First-principles data

1. interstitial hydrogen near the interface between SiO2 and Si(111), interface 1, 0.1 Å deep in a-SiO2, charge +1 with 2 Si neighbours, charge -1 with 1 Si neighbours, Fermi energy at the silicon valence-band top, H2-molecule reservoir: HISS (remark: one site in one model; not checked against measurements) formation energy (q = +1) 0.17 eV, formation energy (q = 0) 1.04 eV, formation energy (q = -1) 2.06 eV
2. nitrogen substituting for oxygen near the interface of amorphous HfO2 on amorphous InGaZn4O7, 6.5 Å into the amorphous InGaZn4O7 from interface 2, at a site bonded to 1 Ga + 1 In + 2 Zn, Fermi level at the VBM of amorphous InGaZn4O7, against N2 molecules and O2 molecules: HSE (remark: one site in one model; not checked against measurements) formation energy (q = 0) 4.80 eV, formation energy (q = -1) 6.22 eV
3. interstitial Cl atom in the vicinity of the SiO2/Si3N4 interface, on the a-SiO2 side, 2.5 Å from interface 2, bonds: 1 N at charge +1, 1 Si at charge -1, Fermi level at the valence band maximum of a-Si3N4, chemical potential from Cl2 molecules: r²SCAN (remark: one site in one model; its depth differs with its charge; not checked against measurements) formation energy (q = +1) 2.26 eV
4. interstitial Cl in amorphous In-Ga-Zn oxide (In:Ga:Zn = 1:1:4), at a site where it rests at charge -1 as a chloride ion, with Cl bonded to Zn at 2.43 Å, In at 2.57 Å, Zn at 2.77 Å, Fermi level at the conduction band minimum, against ½Cl2: HSE06 (relaxed in HSE06) (remark: a learned potential made the glass; not checked against measurements; one site in one model; includes a lasting rearrangement of the glass) defect formation energy, q = -1 -1.48 eV
5. interstitial O near the interface of orthorhombic Hf0.5Zr0.5O2(100) on amorphous SiO2, 0.5 Å into the amorphous SiO2 from interface 2, bonded to 1 O + 1 Zr at charge 0, bonded to 1 Hf + 1 Si + 1 Zr at charge -2, Fermi level at the VBM of orthorhombic Hf0.5Zr0.5O2, against O2 molecules: HSE (remark: one site in one model; the defect moves or rebonds away from this site; not checked against measurements) formation energy (q = -1) 3.77 eV
6. vacancy on the C site near the SiO2-on-4H-SiC(1-100) interface, 2.0 Å into the 4H-SiC from interface 1, at a site bonded to 4 Si, Fermi level at the VBM of 4H-SiC, against graphite: HSE (remark: one site in one model; the defect moves or rebonds away from this site; includes a wider rearrangement of the stack; not checked against measurements) formation energy (q = +2) 1.15 eV
7. CH2C(C)CH2 on the (001) face of Al/Cu-terminated η2-CuAl in the b < c < a setting: optB88-vdW//rev-vdW-DF2 (remark: the same calculation in rev-vdW-DF2 missed its lab check) ΔE_f [CH4(g)/H2(g) reference] 4.10 eV
8. interstitial F in amorphous In-Ga-Zn oxide (In:Ga:Zn = 3:1:1), at a site where it rests at charge -1 as a fluoride ion, with F bonded to In at 2.24 Å, In at 2.34 Å, In at 2.47 Å, Fermi level at the conduction band minimum, against ½F2: HISS (remark: a learned potential made the glass; not checked against measurements; one site in one model) defect formation energy, q = -1 -3.71 eV
9. H_i point defect near the interface of a-Y2O3 on a-SiO2, within amorphous Y2O3, 3.8 Å off interface 1, attached to 1 O in charge state q = +2, to 3 Y in charge state q = -1, electron chemical potential at the VBM of a-Y2O3, H2 molecules as reference: r²SCAN (remark: one site in one model; includes a wider rearrangement of the stack; the H stays a proton, with its electrons on the stack's own atoms; not converged with the cell's size; not checked against measurements) formation energy (q = 0) 0.91 eV
10. CHCHCCC* on Co/Si-terminated CoSi2(110): RPBE//rev-vdW-DF2 (remark: the same calculation in rev-vdW-DF2 missed its lab check) ΔE_f [CH4(g)/H2(g) reference] 7.79 eV
11. Al vacancy in the interfacial region of pseudomorphic Al0.25Ga0.75N on GaN(0001), 3.5 Å into the Al0.25Ga0.75N from interface 2, the N face, (000-1), of GaN against Al0.25Ga0.75N, at a site bonded to 4 N, Fermi level at the VBM of GaN, against fcc Al: r²SCAN (remark: one site in one model; the defect moves or rebonds away from this site; not checked against measurements) formation energy (q = +4) 9.59 eV, formation energy (q = +3) 9.10 eV, formation energy (q = +2) 9.41 eV
12. oxygen adatom on Si-terminated IrSi(011) (lattice axes b < a < c) bearing 15.3 preadsorbed Si atoms per square nanometre, periodic surface cell of 1.57 square nanometres: rev-vdW-DF2 (remark: this method missed its lab check on clean surfaces; the layer is metastable) ΔE_f [H2O(g)/H2(g) reference] -1.48 eV, coverage-induced change in adsorption energy from the clean surface (positive if weaker) -1.65 eV
13. Si on Al's site near the interface of amorphous Al2O3 on amorphous SiO2, 1.7 Å into the amorphous Al2O3 from interface 2, at a site bonded to 4 O, Fermi level at the VBM of amorphous Al2O3, against Si and fcc Al: HISS (remark: one site in one model; includes a wider rearrangement of the stack; not converged with the cell's size; a hybrid's energy for a metal is a doubtful reference; not checked against measurements) formation energy (q = +1) -2.69 eV
14. Sc(cyclo[CCHCHCHCH])(Me-amd)Cp adsorbed on Sc/Si-terminated ScSi(010) (axes c < a < b), Me-amd: N,N'-dimethylacetamidinate: rev-vdW-DF2 (remark: this method missed its lab check; an adsorbate's ring lies on the surface, and has nearly left its metal) formation energy (reference phases: Sc(s), CH4(g), NH3(g), H2(g)) 9.96 eV
15. AlH(dmap) adsorbed on Al-terminated NiAl(100), dmap: 1-dimethylamino-2-propoxide: RPBE//rev-vdW-DF2 (remark: the same calculation in rev-vdW-DF2 missed its lab check) ΔE_f (vs. Al(s), CH4(g), H2O(g), NH3(g), H2(g)) 3.58 eV
16. Si vacancy near the interface in a HfO2/SiO2/Si(110) stack, 6.5 Å into the Si from interface 4, the lower (110) face of Si against SiO2, at a site bonded to 4 Si, Fermi level at the VBM of Si, against Si: r²SCAN (remark: one site in one model; a nearby site is lower; a lower state of another sort isn't counted; not checked against measurements) formation energy (q = +2) 4.32 eV, formation energy (q = +1) 4.01 eV, formation energy (q = -1) 4.40 eV, formation energy (q = -2) 5.08 eV
17. O interstitial in low-density amorphous InGaZnO4 (5.53 g/cm³), where the defect of charge 0 is a peroxide species, first O coordinated to Ga at 1.94 Å and In at 2.19 Å, second to Ga at 2.02 Å and In at 2.14 Å, E_F at the bottom of the conduction band, with respect to 1/2 O2: HSE (remark: a learned potential made the glass; not checked against measurements, and a related check on crystals missed; a single hole may be bound too weakly; one site in one model) defect formation energy, q = -1 0.31 eV
18. atomic O adsorbate on Si-terminated Mo3Si(110) with a preadsorbed Si density of 17.7 per nm², periodic surface cell of 1.35 square nanometres: rev-vdW-DF2 (remark: this method missed its lab check on clean surfaces; the search may have missed a lower arrangement of the layer) ΔE_f [H2O(g)/H2(g) reference] -1.50 eV, coverage-induced change in adsorption energy from the clean surface (positive if weaker) -0.83 eV
19. CH2CH2OH adsorbed on (111)-oriented rhodium after prior adsorption of 1.9 C₅H₅ groups per nm², periodic surface cell of 1.57 square nanometres: rev-vdW-DF2 (remark: this method missed its lab check on clean surfaces) formation energy (gas-phase references: CH4, H2O, H2) 1.54 eV
20. V_O near the m-ZrO2(001)/a-SiO2 interface, 1.9 Å into the amorphous SiO2 from interface 2, at a site bonded to 2 Si, Fermi level at the VBM of monoclinic ZrO2, against O2 molecules: r²SCAN (remark: one site in one model; not checked against measurements) formation energy (q = +1) 4.88 eV, formation energy (q = 0) 5.44 eV
21. acac adsorbed on Ir(100), acac: acetylacetonate: rev-vdW-DF2 (remark: this method missed its lab check) formation energy (gas-phase references: CH4, H2O, H2) 3.57 eV
22. H_O (one H on an O site) in amorphous In-Hf-Zn oxide with In:Hf:Zn = 3:1:2, average over sites, Fermi energy at the conduction band bottom, with respect to ½O2 and ½H2: r²SCAN (remark: a learned potential made the glass; not checked against measurements; some of its traps are shallow in r2SCAN, and may ionise in a larger cell; at some sites another trap is over 1 eV lower) defect formation energy, q = -1 4.74 eV
23. atomic Ir adsorbed on Al/Ir-terminated IrAl(110) precovered with 4.9 AlCl per nm², periodic surface cell of 1.02 square nanometres: rev-vdW-DF2 (remark: this method missed its lab check on clean surfaces; the layer rearranges into a higher form than its reference, and a lower one may exist) formation energy relative to the Ir bulk phase -0.19 eV, coverage-induced change in adsorption energy from the clean surface (positive if weaker) -1.90 eV
24. CH2OH on ruthenium(10-15) with a chd precoverage of 1.2 per nm², 1.69 nm² cell, chd: 1,3-cyclohexadiene: optB88-vdW//rev-vdW-DF2 (remark: the same calculation in rev-vdW-DF2 missed its lab check on clean surfaces) formation energy (gas-phase references: CH4, H2O, H2) 0.64 eV